Computed values

We ran B3LYP-D4/C-PCM on the aqueous oxidation of the Si-H bond of SiH(CH3)2-H (a cluster model of hydrogen-rich SiC or SiCO) by H2O2 (3 further explicit waters, etchant at 1 mol/L, one-step oxidation) (remark: this method missed its lab check) and found that its Gibbs energy rise at 25 °C (between the two points that set ωB97M-V's barrier) is 146.4 kJ/mol.

When the aqueous oxidation of the Si-H bond of Si(GeH3)3-H (a cluster model of SiGe) by H2SO5 (3 further explicit waters, etchant at 1 mol/L, its parts already together, one-step oxidation) is calculated with B3LYP-D4/C-PCM (remark: this method missed its lab check; B3LYP-D4 and ωB97M-V disagree, so the saddle may be misplaced), the Gibbs energy rise at 25 °C (between the two points that set ωB97M-V's barrier) is 98.9 kJ/mol.

We ran B3LYP-D4/C-PCM on the aqueous cleavage of the Si-O bond of Si(OH)2F-OH by H2F3⁻ (3 further explicit waters, etchant at 1 mol/L, associative path) (remark: this method missed its lab check) and found that its Gibbs energy rise at 25 °C (between the two points that set ωB97M-V's barrier) is 35.9 kJ/mol.

We ran B3LYP-D4/C-PCM on the Sn–O scission reaction between HCl and a water-solvated tin silicate cluster (SnF3-OSi(OH)3) (3 further explicit waters, etchant at 1 mol/L, its parts already together, a path on which the metal first binds the new group) (remark: this method missed its lab check; the metal has fewer neighbors than in many solids, so may react far more easily than its film; the metal may hold too few waters; ωB97M-V's barriers on metals are below measured ones; forms with a further bridge, which can be much lower, were left out) and found that its Gibbs energy rise at 25 °C (between the two points that set ωB97M-V's barrier) is 61.4 kJ/mol.

We ran B3LYP-D4/C-PCM on the aqueous cleavage of the Si-C bond of the corner unit Si(OH)-CH2 of the Si4(CH2)6 cage, H-terminated at its other corners (cluster model of SiC), by OH⁻ (3 further explicit waters, etchant at 1 mol/L, associative path) (remark: this method missed its lab check) and found that its Gibbs energy rise at 25 °C (between the two points that set ωB97M-V's barrier) is 143.5 kJ/mol.

We ran B3LYP-D4/C-PCM on the Si-Si bond of the silicon cluster model SiH3-SiH3 undergoing oxidation by HO2⁻ in aqueous solution (no further explicit waters, etchant at 1 mol/L, multistep oxidation) (remark: this method missed its lab check; with so few waters the barrier may be far off) and found that its Gibbs energy rise at 25 °C (between the two points that set ωB97M-V's barrier) is 29.9 kJ/mol.

When the aqueous cleavage of the Hf-O bond of HfF3-OHf(OH)3 (a cluster model of HfO2) by HF with H3O⁺ (3 further explicit waters, etchant at 1 mol/L, its parts already together, a path on which the metal first binds the new group) is calculated with B3LYP-D4/C-PCM (remark: this method missed its lab check; the metal has fewer neighbors than in many solids, so may react far more easily than its film; the metal may hold too few waters; ωB97M-V's barriers on metals are below measured ones; forms with a further bridge, which can be much lower, were left out), the Gibbs energy rise at 25 °C (between the two points that set ωB97M-V's barrier) is 49.8 kJ/mol.

We ran B3LYP-D4/C-PCM on the aqueous Ge(SiH3)(OH)2-SiH3 + HF reaction (Ge–Si cleavage, SiGe cluster model) (1 further explicit water, etchant at 1 mol/L, direct path with no adduct) (remark: this method missed its lab check; ωB97M-V's barriers for Ge and SiGe are far above those from measured etch rates) and found that its Gibbs energy rise at 25 °C (between the two points that set ωB97M-V's barrier) is 191.0 kJ/mol.

We ran B3LYP-D4/C-PCM on the reaction Si(OH)3-SiH2BH3⁻ + HF2⁻ in water that cleaves the Si-Si bond (cluster model of B-doped silicon) (3 further explicit waters, etchant at 1 mol/L, associative path) (remark: this method missed its lab check; continuum solvation is poor at so high a charge) and found that its Gibbs energy rise at 25 °C (between the two points that set ωB97M-V's barrier) is 148.6 kJ/mol.

When the aqueous cleavage of the Y-O bond of Y(OH)2(H2O)-OSi(OH)3 (a cluster model of a silicate of Y) by HF2⁻ (3 further explicit waters, etchant at 1 mol/L, a path on which the metal first binds the new group) is calculated with B3LYP-D4/C-PCM (remark: this method missed its lab check; the metal has fewer neighbors than in many solids, so may react far more easily than its film; the metal may hold too few waters; ωB97M-V's barriers on metals are below measured ones; forms with a further bridge, which can be much lower, were left out), the Gibbs energy rise at 25 °C (between the two points that set ωB97M-V's barrier) is 34.7 kJ/mol.

When the Si–Br bond-breaking reaction in water between HF and the SiH2(SiH3)–Br cluster model of halogen-etched Si (3 further explicit waters, etchant at 1 mol/L, associative path) is calculated with B3LYP-D4/C-PCM (remark: this method missed its lab check; rough, as its top isn't a saddle), the Gibbs energy rise at 25 °C (between the two points that set ωB97M-V's barrier) is 32.4 kJ/mol.

We ran B3LYP-D4/C-PCM on the aqueous cleavage of the Ti-O bond of Ti(OH)F2-OTi(OH)3 (a cluster model of TiO2) by acid hydrolysis with H3O⁺ (3 further explicit waters, etchant at 1 mol/L, hydrolysis) (remark: this method missed its lab check; the metal has fewer neighbors than in many solids, so may react far more easily than its film; the metal may hold too few waters; ωB97M-V's barriers on metals are below measured ones; forms with a further bridge, which can be much lower, were left out) and found that its Gibbs energy rise at 25 °C (between the two points that set ωB97M-V's barrier) is 38.6 kJ/mol.

We ran B3LYP-D4/C-PCM on the aqueous etch step in which H2O cleaves the Ge-Ge bond of GeH(GeH3)(OH)-GeH3 (cluster model of Ge) with assistance from NH3 (3 further explicit waters, etchant at 1 mol/L, associative path) (remark: this method missed its lab check; ωB97M-V's barriers for Ge and SiGe are far above those from measured etch rates) and found that its Gibbs energy rise at 25 °C (between the two points that set ωB97M-V's barrier) is 114.4 kJ/mol.

When the aqueous cleavage of the Cd-Se bond of Cd(OH)(H2O)2-SeH (a cluster model of CdSe) by OH⁻ (3 further explicit waters, etchant at 1 mol/L, hydrolysis) is calculated with B3LYP-D4/C-PCM (remark: this method missed its lab check; the metal has fewer neighbors than in many solids, so may react far more easily than its film; the metal may hold too few waters; ωB97M-V's barriers on metals are below measured ones), the Gibbs energy rise at 25 °C (between the two points that set ωB97M-V's barrier) is 62.8 kJ/mol.

We ran B3LYP-D4/C-PCM on H3O⁺-assisted hydrolysis of InCl2(H2O)–PH2 (a cluster mimicking InP) at the In–P bond in water (3 further explicit waters, etchant at 1 mol/L, hydrolysis) (remark: this method missed its lab check; the metal has fewer neighbors than in many solids, so may react far more easily than its film; the metal may hold too few waters; ωB97M-V's barriers on metals are below measured ones) and found that its Gibbs energy rise at 25 °C (between the two points that set ωB97M-V's barrier) is 60.5 kJ/mol.

When the wet-etch reaction in which aqueous OH⁻ breaks the Si-Si bond of silicon modeled as a SiH(SiH3)2-SiH3 cluster (4 further explicit waters, etchant at 1 mol/L, associative path) is calculated with B3LYP-D4/C-PCM (remark: this method missed its lab check), the Gibbs energy rise at 25 °C (between the two points that set ωB97M-V's barrier) is 80.1 kJ/mol.

When the aqueous silicon oxynitride etch step in which water breaks the Si-O bond of the model cluster Si(OH)3-OSi(NH2)3 with the help of H3PO4 (3 further explicit waters, etchant at 1 mol/L, associative path) is calculated with B3LYP-D4/C-PCM (remark: this method missed its lab check), the Gibbs energy rise at 25 °C (between the two points that set ωB97M-V's barrier) is 95.7 kJ/mol.

We ran B3LYP-D4/C-PCM on the breaking of the Si-N bond by H2PO4⁻(aq) in SiN_x modeled as the cluster Si(NH2)F2-NHSiH3 (3 further explicit waters, etchant at 1 mol/L, associative path) (remark: this method missed its lab check; probably overstates the barrier, as another protonated group would leave first; ωB97M-V's Si-N barriers are far below those from measured etch rates) and found that its Gibbs energy rise at 25 °C (between the two points that set ωB97M-V's barrier) is 32.4 kJ/mol.

When germanium–fluorine bond cleavage in Ge(OH)3-F by HF under aqueous conditions (3 further explicit waters, etchant at 1 mol/L, associative path) is calculated with B3LYP-D4/C-PCM (remark: this method missed its lab check), the Gibbs energy rise at 25 °C (between the two points that set ωB97M-V's barrier) is 21.8 kJ/mol.

When the aqueous cleavage of the Ge-Ge bond of GeH2-Ge on an edge of a ten-atom cage cut from germanium and capped with H, as on a (100) face (a cluster model of germanium) by OH⁻ (3 further explicit waters, etchant at 1 mol/L, direct path with no adduct) is calculated with B3LYP-D4/C-PCM (remark: this method missed its lab check; ωB97M-V's barriers for Ge and SiGe are far above those from measured etch rates), the Gibbs energy rise at 25 °C (between the two points that set ωB97M-V's barrier) is 123.6 kJ/mol.

When Ge(SiH3)3-SiH3 + NH4⁺/F⁻ (aqueous Ge–Si cleavage, SiGe cluster model) (3 further explicit waters, etchant at 1 mol/L, its parts already together, direct path with no adduct) is calculated with B3LYP-D4/C-PCM (remark: this method missed its lab check; a lower path may exist; ωB97M-V's barriers for Ge and SiGe are far above those from measured etch rates), the Gibbs energy rise at 25 °C (between the two points that set ωB97M-V's barrier) is 201.9 kJ/mol.

When the breaking of the Si-O bond in a cluster model of SiO2, Si(OH)2F-OSiH3, on reaction with F⁻ in the aqueous phase (2 further explicit waters, etchant at 1 mol/L, associative path) is calculated with B3LYP-D4/C-PCM (remark: this method missed its lab check), the Gibbs energy rise at 25 °C (between the two points that set ωB97M-V's barrier) is 50.4 kJ/mol.

When the aqueous oxidation of the Si-Si bond of Si(SiH3)F2-SiH3 (a cluster model of silicon) by HO2⁻ (6 further explicit waters, etchant at 1 mol/L, multistep oxidation) is calculated with B3LYP-D4/C-PCM (remark: this method missed its lab check; another of the molecules may react from a side branch more easily), the Gibbs energy rise at 25 °C (between the two points that set ωB97M-V's barrier) is 18.5 kJ/mol.

We ran B3LYP-D4/C-PCM on the aqueous cleavage of the Si-O bond of SiF-O at a corner of the cube Si8O12, whose other corners bear H (a cluster model of SiO2) by HF with H3O⁺ (3 further explicit waters, etchant at 1 mol/L, its parts already together, associative path) (remark: this method missed its lab check) and found that its Gibbs energy rise at 25 °C (between the two points that set ωB97M-V's barrier) is 78.7 kJ/mol.